* SnSi2O5(0 1 0) surface (Pnna, orthorhombic): r2SCAN (remark: may be polar) E_surf 2.40 J/m^2
* PdSn(11-20) surface (P63/mmc, hexagonal): r2SCAN E_surf 1.09 J/m^2